Simulation summary

The etch step (*Si)2SiF2 + HF(g) + H2O(g) → (*Si)SiF3 + *SiH + H2O(g) (HF breaking the Si-Si back bond, with H2O as the proton's relay; once the site has reacted with 1 HF) on Si₀.₅Ge₀.₅(100)-(2×1):H (one H per dimer atom) (initial d(Si–F) = 1.60 and 1.61 Å, d(Si–Si) = 2.34 and 2.35 Å at the reacting Si, 2.35 Å bond cleaved, 1.22 nm² supercell) was studied in r²SCAN+rVV10 (remark: its k-points omit Γ, so the gap may be too wide; one random arrangement of the alloy), where its E_LUMO − E_vac of the slab (after the step, any gaseous product desorbed) equals -3.55 eV.

Within HSE06-D3(BJ)//r²SCAN+rVV10, the etch step (*N)2(*NH)SiF + HF(g) + HF(g) → (*N)2SiF2···*NH2 + HF(g) (HF adding across the Si-N back bond (to *NH), with a second HF as the proton's relay) on β-phase Si₃N₄ (0001) surface functionalized with fluorine at 6.0 atoms/nm² and NH at 6.0 groups/nm² (1.50 nm² supercell) (remark: one edge is a state of the slab's back) is found to have an E_LUMO − E_vac of the slab (after the step, any gaseous product desorbed) of -2.13 eV.

The etch step (*Si)2(*SiCl)Si• + SF6(g) → (*Si)2(*SiCl)SiF + SF5(g) (the dangling bond taking F from SF6) on Si(100)(2×1) with two Cl atoms per dimer (one on each Si) (1.18 nm² supercell) was studied in r²SCAN+rVV10 (remark: its k-points omit Γ, so the gap may be too wide), where its E_LUMO − E_vac of the slab (after the step, any gaseous product desorbed) equals -4.77 eV.

The reaction O-AlMe2* + NH2 → O-AlMe(CH2)* + NH3 (hydrogen abstraction by a radical; following O-H* + AlMe3 → O-AlMe2* + CH4; the grafted Al is bonded to one O and one OH of the surface) on α-cristobalite SiO₂(101) slab with 4.9 single Si–OH groups per square nanometer of surface (1.63 nm² surface cell) was studied in HSE06-D3(BJ)//r²SCAN+rVV10, where its vacuum-referenced LUMO level of the slab after the step and desorption of any gaseous product equals -2.92 eV.